Simulation summary

Within optB88-vdW, the point defect V_N^0 (next to 3 Mo and 3 Ta) in WMo2TaN4 (P-6m2, no. 187) (32 atoms per supercell) is found to have an electronic DOS in a window of about ±0.4 eV centered on the Fermi energy of 0.388 states/eV per atom.
HfTiSiGe (Pmmm, no. 47) was studied in LDA, where its electronic DOS in a window of about ±0.4 eV centered on the Fermi energy equals 0.599 states/eV per atom.
Within PBEsol, Bi replacing Al in YRu3Al2 (P6/mmm, hexagonal) (substitution level 1/12) (remark: doubtful: the average over energy may be far from the value at the Fermi level itself, and can even change the other way) is found to have an electronic DOS in a window of about ±0.4 eV centered on the Fermi energy of 1.107 states/eV per atom.
Within LDA, α-SnO (P4/nmm) is found to have an electronic DOS in a window of about ±0.4 eV centered on the Fermi energy of 0.068 states/eV per atom, a GH of 31.65 GPa, an aggregate Young's modulus Y (VRH) of 77.67 GPa, an elastic stiffness c11 of 108.8 GPa, an elastic stiffness c12 of 91.33 GPa and an elastic stiffness c13 of 14.60 GPa.
The point defect B_C in Zr4Al2CN (P-3m1, no. 164) (site fraction 1/4) was studied in PBEsol, where its electronic DOS in a window of about ±0.4 eV centered on the Fermi energy equals 0.393 states/eV per atom.
The point defect Al_i^0 in RuCuAl4 (P4/mmm, no. 123) (24 atoms per supercell) was studied in PBEsol, where its electronic DOS in a window of about ±0.4 eV centered on the Fermi energy equals 0.408 states/eV per atom.
Within PBE, Ba2SbVO6 (Pm, no. 6) is found to have an electronic DOS in a window of about ±0.4 eV centered on the Fermi energy of 0.147 states/eV per atom, a spin polarisation in the vicinity of the Fermi level of 61.37 % and a maximum atom-resolved spin moment of 0.637 Bohr magnetons.
A two-dimensional structure of CrPtSe4 was studied in PBE (remark: doubtful), where its electronic DOS in a window of about ±0.4 eV centered on the Fermi energy equals 0.523 states/eV per atom and its spin polarisation in the vicinity of the Fermi level equals 52.54 %.
ZrTiSi4 (Amm2) was studied in optB88-vdW, where its electronic DOS in a window of about ±0.4 eV centered on the Fermi energy equals 0.277 states/eV per atom.
Mg3CuO4 (Pm-3m, no. 221) was studied in PBEsol, where its electronic DOS in a window of about ±0.4 eV centered on the Fermi energy equals 0.168 states/eV per atom.
The point defect S_i^0 in NbPtSSe3 (P3m1, no. 156) (24 atoms per supercell) was studied in r2SCAN, where its electronic DOS in a window of about ±0.4 eV centered on the Fermi energy equals 0.302 states/eV per atom.
The point defect Mn_Ni in rammelsbergite (nickel diarsenide) (Pnnm, no. 58) (Mn doping level: 12.5%) was studied in LDA, where its electronic DOS in a window of about ±0.4 eV centered on the Fermi energy equals 0.343 states/eV per atom, its spin polarisation in the vicinity of the Fermi level equals -1.13 %, its net μ_spin per cell equals 0.801 Bohr magnetons and its maximum atom-resolved spin moment equals 0.888 Bohr magnetons.
Within PBEsol, perovskite Ti3AlC is found to have an electronic DOS in a window of about ±0.4 eV centered on the Fermi energy of 0.668 states/eV per atom.
Within PBE, ZnSiSb2 (R3m, no. 160) is found to have an electronic DOS in a window of about ±0.4 eV centered on the Fermi energy of 0.245 states/eV per atom.
Within LDA, Bi substituting for Te (next to 3 Zr) in HfZrSe2Te2 (P3m1) (12.5% Bi) is found to have an electronic DOS in a window of about ±0.4 eV centered on the Fermi energy of 0.320 states/eV per atom.
Within PBE, the point defect W_Ta^0 in TaW2 (Fmmm, no. 69) (36-atom supercell under -1.2% (001) biaxial strain ({110} of the parent cubic lattice)) is found to have an electronic DOS in a window of about ±0.4 eV centered on the Fermi energy of 0.458 states/eV per atom.